Task: estimate the HSE06 on r²SCAN geometries result for an O atom (neighbours Ga at 1.83 Å (which has 3 O), Ga at 1.85 Å (4 O), In at 2.46 Å (5 O); 2.86 Å from the defect) at an O vacancy (charge +1; the missing O was bonded to 2 In, 1 Ga and 1 Zn; nearest metals Ga at 2.1 Å, In at 2.1 Å, Zn at 2.6 Å, In at 2.6 Å and Zn at 3.5 Å) in a-InGaZnO₄ at a low density of 4.75 g/cm³ (remark: not checked against measurements; a learned potential made the glass; this form is never the stable one in HSE06).
Answer: ¹⁷O a_iso -65.4 MHz, ¹⁷O hyperfine principal value (smallest in magnitude) -47.9 MHz, ¹⁷O hyperfine principal value (intermediate in magnitude) -48.5 MHz and largest-magnitude principal value of the ¹⁷O hyperfine tensor -99.7 MHz